First-principles data

| Compound | Space group | System | Functional | Result | experimental value |
|---|---|---|---|---|---|
| wurtzite boron monophosphide | - | at 2 GPa | PBEsol | elastic constant C13 32.71 GPa; elastic constant C33 479.0 GPa; elastic constant C44 135.0 GPa; Poisson's ratio (Hill average) 0.143; longitudinal speed of sound in a polycrystal 11.46 km/s; transverse speed of sound in a polycrystal 7.394 km/s | BP (F-43m) at ambient pressure: Poisson's ratio 0.19 |
| KLiSe | P4/nmm | using the KLiTe cell parameters | PBEsol | mean distance to the nearest neighbour 2.969 Å; mean distance from the Se site to its 4 nearest neighbours 2.751 Å | - |
| Sc<sub>2</sub>InAlN<sub>4</sub> | Cmmm | - | PET-OMat-S (machine-learned potential) | lowest optical phonon at the zone centre (negative if imaginary) 125.3 cm⁻¹ | - |
| Cu2RhPt | I4/mmm | - | LDA | density of states within about 0.2 eV of the Fermi level 1.505 states/eV per atom; mean Fermi velocity 2.566 10⁵ m/s | - |